barium copper germanide BaCuGe (P63/mmc, no. 194) / DFT (r2SCAN) / bulk elastic modulus 51 GPa
ε-InNi / DFT (r2SCAN) / bulk elastic modulus 118 GPa
CrB-type SiY (Cmcm, no. 63) / r²SCAN+rVV10 / bulk elastic modulus 95 GPa
manganese iron cobalt silicide MnFeCo2Si6 (Immm, no. 71) / DFT (r2SCAN) / bulk elastic modulus 200 GPa
Se4Te2W3 (C2/m, no. 12) / DFT (r2SCAN) / bulk elastic modulus 31 GPa
Cs2HgSnSe4 (P42/mcm) / r²SCAN+rVV10 / bulk elastic modulus 30 GPa
ordered K1.5Na0.5Ge2O3 (R3, no. 146) / DFT (r2SCAN) / bulk elastic modulus 34 GPa
K2Zn3Se4 (P-4m2) / r²SCAN+rVV10 / bulk elastic modulus 44 GPa
sulvanite-type Cu3Te4V (P-43m, no. 215) / DFT (r2SCAN) / bulk elastic modulus 34 GPa
CuO3Si (Pmma, no. 51) / r²SCAN+rVV10 / bulk elastic modulus 61 GPa
barium copper oxide BaCuO2 (Cmcm, no. 63) / r²SCAN+U / bulk elastic modulus 89 GPa; vs measured: BaCuO2 (Im-3m): bulk modulus 114 GPa
Se3SiTl2 (P-1, no. 2) / r²SCAN+rVV10 / bulk elastic modulus 22 GPa
Ti15SiO32 (I-4m2) / r²SCAN+U / bulk elastic modulus 200 GPa
Fe5Zn (P4/mmm) / DFT (r2SCAN) / bulk elastic modulus 158 GPa
ordered Hf1.5Zr1.5O5Se (Pc, no. 7) / r²SCAN+rVV10 / bulk elastic modulus 188 GPa
Ba3PO2N2H (C2/c) / DFT (r2SCAN) / bulk elastic modulus 65 GPa
Au3GaAl8 (I4/mmm) / DFT (r2SCAN) / bulk elastic modulus 109 GPa
lithium mercury gallium selenide LiHg2GaSe4 (Pna21, no. 33) / DFT (r2SCAN) / bulk elastic modulus 43 GPa
Mg2Cu3Si (P4132) / DFT (r2SCAN) / bulk elastic modulus 110 GPa
Sc2Ti3Si4 (P41212) / DFT (r2SCAN) / bulk elastic modulus 129 GPa
intermetallic MoNi12Zn3 (P4/mmm, no. 123) / DFT (r2SCAN) / bulk elastic modulus 207 GPa
magnesium zinc fluoride MgZn2F6 (P42/mnm, no. 136) / DFT (r2SCAN) / bulk elastic modulus 113 GPa
AsGa2Ge2Te (P-3m1, no. 164) / r²SCAN+rVV10 / bulk elastic modulus 43 GPa
C14KO10Ta3Ti17 (P-3m1, no. 164) / DFT (r2SCAN) / bulk elastic modulus 102 GPa
Ce3NSb (P63/mmc, no. 194) / DFT (r2SCAN) / bulk elastic modulus 50 GPa
iridium silicide Ir2Si3 (P63/mmc, no. 194) / DFT (r2SCAN) / bulk elastic modulus 210 GPa
ordered Ga0.5Al0.5BO3 (R-3, no. 148) / r²SCAN+rVV10 / bulk elastic modulus 226 GPa
Ta3WCo12 (Im-3m) / DFT (r2SCAN) / bulk elastic modulus 262 GPa
intermetallic NbPt12Ga3 (P4/mmm, no. 123) / DFT (r2SCAN) / bulk elastic modulus 241 GPa
CaHf2SnS6 (Pmc21) / r²SCAN+rVV10 / bulk elastic modulus 41 GPa
ThZrBe2Si2 (P-3m1) / DFT (r2SCAN) / bulk elastic modulus 128 GPa
La6(NH2)2As5 (C2/m) / r²SCAN+D4 / bulk elastic modulus 39 GPa